{"compound": "Cs4Si3Te3", "space_group": "Fmm2", "method": "PET-OMAD-S (machine-learned potential)", "volume [Å³ per atom]": 40.4}
{"compound": "intermetallic TaTiRe2", "space_group": "P2/m", "system": "(001) in-plane biaxial strain of -1.5%, no out-of-plane cell relaxation", "method": "GGA-PBE", "N(E) within ~0.2 eV of EF [states/eV per atom]": 0.494, "energy relative to the unstrained structure [meV/atom]": 14.02, "average of the two in-plane principal stresses (tension taken as positive) [GPa]": -9.554}
{"compound": "AsSiV6", "space_group": "Pm-3", "method": "WC", "calculated VBM–CBM gap [eV]": 0.00}
{"compound": "YAlN2", "space_group": "P3m1", "method": "PET-OMAD-S (machine-learned potential)", "remark": "without LO-TO splitting", "highest Γ-point phonon frequency [1/cm]": 701}